Pt3O4 in Pm-3n, metal: Mg | r2SCAN | reductive stability limit versus magnesium metal: 2.65 V | Mg capacity of the first reduction step: 55 mAh/g